Calculated properties

Crystal, Space group, Theory, Result
Cu1 Pd2 Zr3, P4/mmm, r2SCAN, permittivity at 633 nm (ε1) -10; permittivity at 633 nm (ε2) 11
LaCu4Si3, P4/mmm, r2SCAN, permittivity at 633 nm (ε1) -1.1; permittivity at 633 nm (ε2) 8.4
CdSn2F6·6H2O, P-1, r²SCAN+rVV10, elastic constant (C24) 0.7 GPa; elastic constant (C25) -0.2 GPa; elastic constant (C26) 1.1 GPa; elastic constant (C34) -5.3 GPa; elastic constant (C35) 0.2 GPa; elastic constant (C36) 1.0 GPa
C7H5N3OS, P21/c, r²SCAN+rVV10, mean Bader charge (C) 0.43 e; mean Bader charge (H) 0.19 e; mean Bader charge (O) -1.12 e; mean Bader charge (N) -0.98 e; mean Bader charge (S) 0.10 e
C2H6ClCuSe, P21/c, r²SCAN+rVV10, field gradient Vzz (Cu) -2.44 ×10²¹ V/m²; field gradient's asymmetry (Cu) 0.69; quadrupole coupling size (Cu) 13.0 MHz; highest NQR line (Cu) 6.99 MHz; field gradient Vzz (Se) -39.7 ×10²¹ V/m²; field gradient's asymmetry (Se) 0.59
Cd1 Cl5 Rb1 Sn1, C2/c, r²SCAN+rVV10, energy above hull 90 meV/atom; cohesive energy 3.04 eV/atom; density 3.21 g/cm³; formation energy with spin-orbit coupling -1.509 eV/atom
LaCu4Ga, Cmmm, r2SCAN, states at the Fermi level 0.48 per eV per atom
K2TeOF4, Cmcm, r2SCAN, electron density of states mass 2.7 m_e; effective density of conduction states at 300 K 1.1e+20 per cm³; distance to the next conduction band 0.33 eV; hole mass 18 m_e; hole density of states mass 25 m_e; effective density of valence states at 300 K 3e+21 per cm³
In2 Se6 Ta2 Ti1, C2/m, r²SCAN+rVV10, computed band gap with spin-orbit coupling 0.00 eV
Dy1 Hg1, Pm-3m, r2SCAN, interband ε2 (3 eV) 13; interband ε2 (5 eV) 5.9
Ba1 Fe1 K1 O3, Cmce, r2SCAN, mean spins with what they induce (Fe) 4.75 μB
Al2 Au4 Sc1 Zn1, R-3m, r2SCAN, elastic constant (C11) 201 GPa; elastic constant (C12) 110 GPa; elastic constant (C13) 99.0 GPa; elastic constant (C33) 108 GPa; elastic constant (C44) 27.6 GPa; elastic constant (C14) -16.7 GPa